Simulation summary

GdPdIn (P31m), neutral In vacancy, 27-atom cell, from the pure elements by r2SCAN => formation energy 2.21 eV
InAl3P4 (P-4m2), neutral In-on-Al antisite (site 1 of 4), 32-atom cell, from the pure elements by HSE06 => formation energy 0.87 eV
In4Al4As3Sb5 (Cm), neutral Sb on the As site (site 1 of 2), supercell size: 32 atoms, reference: pure elements by r2SCAN => formation energy 0.51 eV
La2YScO6 (Pm), neutral vacant O site (site 6 of 6), supercell size: 30 atoms, reference: pure elements by LDA (remark: doubtful: it includes the strain energy of another functional's geometry) => formation energy 6.67 eV
BaSrAgSb (F-43m), neutral Sr on the Sb site, supercell size: 32 atoms, reference: pure elements by BEEF-vdW (remark: doubtful: it includes the strain energy of another functional's geometry) => formation energy 3.89 eV
Mg2Cd2ZnTe5 (Cm), neutral Mg on the Zn site, supercell size: 40 atoms, reference: pure elements by LDA (remark: doubtful: it includes the strain energy of another functional's geometry) => formation energy -1.17 eV
Cu5Sn (F-43m), neutral Cu vacancy (16-fold site), 24-atom cell, Cu-rich by HSE06 (remark: doubtful: it includes the strain energy of another functional's geometry) => formation energy 0.64 eV
HfTi4N4 (I4/m), neutral interstitial Ti, supercell size: 36 atoms, reference: pure elements by PET-OMAD-S (machine-learned potential) => formation energy 6.54 eV
GaI2 (gallium diiodide) (C2), neutral vacant I site (site 2 of 2), supercell size: 48 atoms, chemical potential limit: I-rich by r2SCAN => formation energy 2.11 eV
La4PdAg3 (Pmm2), neutral La vacancy (next to 6 Ag and 1 Pd), 32-atom cell, from the pure elements by r2SCAN+SOC (remark: doubtful: it includes the strain energy of another functional's geometry) => formation energy 2.12 eV
ZrCuSiP (P4/nmm), neutral vacant Zr site, supercell size: 32 atoms, reference: pure elements by LDA (remark: doubtful: it includes the strain energy of another functional's geometry) => formation energy 5.12 eV
Ti3Fe2Al (P4/mmm), neutral Ti on the Al site, supercell size: 24 atoms, reference: pure elements by MACE-MPA-0 (machine-learned potential) => formation energy 0.39 eV
Mo2S3Te (C2/m), neutral Mo on the Te site, supercell size: 24 atoms, reference: pure elements by rVV10 => formation energy 3.91 eV
Ge2Si (C222_1), neutral interstitial Ge, supercell size: 24 atoms, chemical potential limit: Ge-rich by HSE06 (remark: doubtful: it includes the strain energy of another functional's geometry) => formation energy 2.79 eV
YHBrI, neutral vacant Br site in a sheet, supercell size: 36 atoms, reference: pure elements by r2SCAN+rVV10 => formation energy 4.10 eV
Ta2W9Mo (I4/mmm), neutral vacant Ta site, supercell size: 24 atoms, reference: pure elements by LDA (remark: doubtful: it includes the strain energy of another functional's geometry) => formation energy 4.98 eV